DFT results

The (010) surface of Ca6PtAg5 (Cmmm) was studied in r2SCAN, where its surface energy equals 0.7 J/m². A (001) slab of monoclinic Ta2ReSeS5 (Cm, no. 8) was studied in r2SCAN, where its hydrogen adsorption energy calculated with the r²SCAN functional equals 0.15 eV, its chlorine adsorption energy calculated with the r²SCAN functional equals 0.86 eV and its r2SCAN adsorption energy of H relative to that of Cl equals -0.71 eV.